Formula; Symmetry; Case; Functional; Defect formation energy [eV]
BaNbAs; P4/nmm; neutral Ba interstitial, 48-atom cell, from the pure elements; GGA-PBEsol; 1.9